Simulation summary

Ac2O2BrCl (P4mm, No. 99) by GGA-PBEsol => average electronic part of the relative permittivity 4.352, polarization-averaged long-wavelength refractive index 2.086, optical birefringence (extraordinary minus ordinary) -0.031
CsKNa2Se2 (P21/m, No. 11) by GGA-PBEsol => volume per atom 30.7 A^3/atom